- Nb2OsAl3 (space group P6_3/mmc, No. 194): DFT (LDA) magnetic moment 0.00 μB/atom
- LiMgZnGaTe4 (space group I-4, No. 82): HSE06+D3 magnetic moment 0.00 μB/atom
- ThCr2Si2-type BaRu2As2: DFT-r2SCAN magnetic moment 0.00 μB/atom
- Mg8Hg4Ti8O11 (space group P-3m1, No. 164): DFT-r2SCAN (remark: the magnetic order is undecided) magnetic moment 0.00 μB/atom
- Zn8Ti12N9 (space group P-3): DFT-r2SCAN magnetic moment 0.00 μB/atom
- LaTc4Ge2 (space group Cmmm, No. 65): DFT-r2SCAN magnetic moment 0.00 μB/atom
- CsHf10RhZn3Bi4 (space group P4mm, No. 99): DFT-r2SCAN magnetic moment 0.00 μB/atom
- SrLaZnTaO6 (space group P2_1, No. 4): HSEsol magnetic moment 0.00 μB/atom
- MgBeSe2 (space group I-42d): r²SCAN+rVV10 magnetic moment 0.00 μB/atom
- PdSe (space group P42/mmc): DFT-HSE06 magnetic moment 0.00 μB/atom
- α-Sr2VO4 (space group I4/mmm): SCAN (remark: the magnetic order is undecided) magnetic moment 0.14 μB/atom
- Ti2VMo2Tc2 (space group R-3m, No. 166): DFT-r2SCAN magnetic moment 0.00 μB/atom
- LiBeB5As (space group C2/m): r²SCAN+rVV10 magnetic moment 0.00 μB/atom
- Sr4SnSe2S3 (space group Imm2, No. 44): DFT-r2SCAN magnetic moment 0.00 μB/atom
- Lu2MgO4 (space group Fd-3m, No. 227): DFT-r2SCAN magnetic moment 0.00 μB/atom
- Sn7Nb12O44 (space group P-1, No. 2): PBE0 magnetic moment 0.00 μB/atom